First-principles data

[PBEsol] Cu₂₀Al₈₀ in amorphous form, from a melt-quench simulation (remark: a learned potential made the glass): representative Cu-to-nearest-Cu distance = 2.62 Å, representative nearest-Al distance for Cu atoms = 2.46 Å, representative Al-to-nearest-Al distance = 2.70 Å
[r²SCAN+rVV10//rev-vdW-DF2] reaction Ru(EtCp)2* + O* → Ru(cyclo[C(CHCH3)CHCHCHCH])(EtCp)* + OH* on Ru(0001) (remark: this method puts whole depositions too far uphill): ΔEr (each adsorbed species calculated separately) = -1.41 eV
[ωB97M-V/SMD//B3LYP-D4] Al–N bond cleavage in Al(OH)₂(H₂O)-NHAl(OH)₂(H₂O) (a cluster model of AlN) by NH₃ in aqueous solution, 3 additional explicit H₂O, etchant at 1 mol L⁻¹, path starting with binding of the new group at the metal center (remark: this method missed its lab check; the metal has fewer neighbors than in many solids, so may react far more easily than its film; the metal may hold too few waters; ωB97M-V's barriers on metals are below measured ones; forms with a further bridge, which can be much lower, were left out): gas-phase ΔEel part of the activation Gibbs energy at 25 °C = 42.1 kJ mol⁻¹, continuum solvation term of the activation Gibbs energy ΔG‡ at 25 °C = 28.7 kJ mol⁻¹, zero-point energy contribution to the Gibbs free energy of activation at 25 °C = -6.3 kJ mol⁻¹, thermal enthalpy contribution to the Gibbs free energy of activation at 25 °C = -2.1 kJ mol⁻¹, −TΔS contribution to ΔG‡ at 25 °C = 3.7 kJ mol⁻¹
[r²SCAN+rVV10] Wulff shape of rock salt (Fm-3m) MgO, with water at a chemical potential of -1.5 eV from a free molecule's energy at 0 K, built from the faces (100), (110), (210) (remark: not checked against measurements): area share of the (100) faces = 61 %, area share of the (110) faces = 0.0 %, area share of the (210) faces = 39 %